| compound | system | theory | remark | result |
|---|---|---|---|---|
| clean Si(111)-(2×2) with adatoms | reaction Si2Cl6(g) → Si2Cl5* + Cl* (dissociative adsorption; Si2Cl5 goes to the Si rest atom and Cl to the Si adatom) at an adatom and the nearest rest atom (bare Si and bare Si), 1.54 nm² surface cell | transition-state theory on r2SCAN+rVV10 | this method missed its lab check on barriers | log10 r (r in s⁻¹ per free site), from the gas phase at 1 Torr and 400 °C 1.5; log10 r (r in s⁻¹ per free site), from the gas phase at 1 Torr and 600 °C 1.2; log10 r (r in s⁻¹ per free site), from the gas phase at 1 Torr and 800 °C 1.1; log10 r (r in s⁻¹ per free site), from the gas phase at 1 Torr and 1000 °C 1.0; log10 k_ads→TS (k in s⁻¹) at 400 °C 10.1; log10 k_ads→TS (k in s⁻¹) at 600 °C 10.5 |
| F/Ge(100)-(2×1) with F-Ge-Ge-F dimers | etch step (*Ge)2(*GeF)GeF + HCl(g) → (*Ge)2GeClF + *GeHF (HCl breaking the Ge-Ge dimer bond), 1.28 nm² surface cell | transition-state theory on HSE06-D3(BJ)//r2SCAN+rVV10 | r2SCAN+rVV10 missed its lab check on barriers | log₁₀ of the barrier-crossing rate (s⁻¹ per free site) from the gas phase at 25 °C and 1 Torr -11.5; log₁₀ of the barrier-crossing rate (s⁻¹ per free site) from the gas phase at 250 °C and 1 Torr -5.1; log₁₀ of the barrier-crossing rate (s⁻¹ per free site) from the gas phase at 600 °C and 1 Torr -1.6; log10 of the elementary-step rate constant in s⁻¹ from the adsorbed state at T = 25 °C -5.9; log10 of the elementary-step rate constant in s⁻¹ from the adsorbed state at T = 250 °C 2.1; log10 of the elementary-step rate constant in s⁻¹ from the adsorbed state at T = 600 °C 6.4 |